## LuCuNI (P3m1)
PET-OMAD-S (machine-learned potential) results
volume: 19.3 Å³/atom